Within r²SCAN, amorphous Sn33Zn29Ga23Hf15 oxide (remark: a learned potential made the glass) is found to have a static dielectric constant of 14.8.
amorphous Te55.2Ge31Se13.8 was studied in r²SCAN+D3 (remark: a learned potential made the glass), where its computed gap without tail states equals 1.05 eV.